Calculated properties

PW91 gives ZrTaC₂ [P4/mmm] an electronic DOS in a window of about ±0.4 eV centered on the Fermi energy of 0.264 states/eV per atom.